DFT results

Compound  Space group  Functional  Result
Cr2Ti3Sn(PO4)6  P1  r²SCAN+U  shortest P–O bond length 1.50 Å; shortest Ti–O bond length 1.89 Å; shortest Sn–O bond length 1.98 Å; shortest Cr–O bond length 2.08 Å
Pb2(CO3)F2  Pbcn  DFT (r2SCAN)  shortest C–O bond length 1.29 Å; shortest Pb–F bond length 2.45 Å
LiPuBr6  C2/m  r²SCAN+rVV10  shortest Pu–Br bond length 2.66 Å; shortest Li–Br bond length 2.67 Å
3R-lithium titanium disulfide  R-3m  DFT (r2SCAN)  shortest Ti–S bond length 2.48 Å; shortest Li–S bond length 2.59 Å
Ni2Pt2Zn3  C2/m  DFT (r2SCAN)  shortest Ni–Zn bond length 2.51 Å; shortest Ni–Pt bond length 2.58 Å; shortest Pt–Zn bond length 2.59 Å
MgTaNbO6  P-31c  DFT (r2SCAN)  shortest Nb–O bond length 1.99 Å; shortest Ta–O bond length 1.99 Å; shortest Mg–O bond length 2.18 Å
Pa8ZrS17  C2/m  DFT (r2SCAN)  shortest Zr–S bond length 2.47 Å; shortest Pa–S bond length 2.72 Å
K2InTiBr6  P-1  r²SCAN+U+rVV10  shortest Ti–Br bond length 2.56 Å; shortest In–Br bond length 3.13 Å; shortest K–Br bond length 3.27 Å
CaCoZn3  Cmcm  DFT (r2SCAN)  d_NN(Co–Co) 2.45 Å; shortest Co–Zn bond length 2.47 Å; shortest Ca–Zn bond length 2.99 Å
Bi2NiTeO8  Cmmm  r²SCAN+U  shortest Te–O bond length 1.94 Å; shortest Ni–O bond length 1.99 Å; shortest Bi–O bond length 2.15 Å
CsSb4Cl13  I-4  r²SCAN+rVV10  shortest Sb–Cl bond length 2.38 Å; shortest Cs–Cl bond length 3.42 Å
Ca3Zn3Ga2  Cmcm  DFT (r2SCAN)  shortest Zn–Ga bond length 2.55 Å; shortest Ca–Zn bond length 3.08 Å
LaY2Cu2Ga2  R-3m  DFT (r2SCAN)  shortest Cu–Ga bond length 2.55 Å; shortest Y–Ga bond length 2.90 Å; shortest La–Cu bond length 3.29 Å
Sr2RhPdZn  Imm2  DFT (r2SCAN)  shortest Rh–Zn bond length 2.54 Å; shortest Pd–Zn bond length 2.65 Å; shortest Sr–Rh bond length 3.15 Å
Ti4NbZn  C2/m  DFT (r2SCAN)  d_NN(Ti–Ti) 2.75 Å; shortest Ti–Zn bond length 2.77 Å; shortest Ti–Nb bond length 2.82 Å
HfTeS  P3m1  r²SCAN+rVV10  shortest Hf–S bond length 2.54 Å; shortest Hf–Te bond length 2.88 Å
RuRh2Ga4  I4/mmm  DFT (r2SCAN)  shortest Rh–Ga bond length 2.57 Å; shortest Ru–Ga bond length 2.57 Å
Na2AsS3  C2/m  DFT (r2SCAN)  shortest As–S bond length 2.15 Å; shortest Na–S bond length 2.89 Å
Sr3Rh2Au2Ge4  Immm  DFT (r2SCAN)  d_NN(Ge–Ge) 2.46 Å; shortest Rh–Ge bond length 2.47 Å; shortest Au–Ge bond length 2.56 Å; shortest Sr–Au bond length 3.31 Å; shortest Sr–Ge bond length 3.31 Å
Sr3La3MgTe8  R-3m  r²SCAN+rVV10  shortest Mg–Te bond length 3.08 Å; shortest La–Te bond length 3.22 Å; shortest Sr–Te bond length 3.27 Å
ScU3O10  P-1  r²SCAN+U  shortest U–O bond length 1.86 Å; shortest Sc–O bond length 2.03 Å
CaPt4Bi12  Im-3  r²SCAN+rVV10  shortest Pt–Bi bond length 2.78 Å; shortest Ca–Bi bond length 3.68 Å
BaB2Br8  C2/c  r²SCAN+rVV10  shortest B–Br bond length 1.96 Å; shortest Ba–Br bond length 3.25 Å
RaHg4  I4/mmm  DFT (r2SCAN)  d_NN(Hg–Hg) 2.90 Å; shortest Ra–Hg bond length 3.61 Å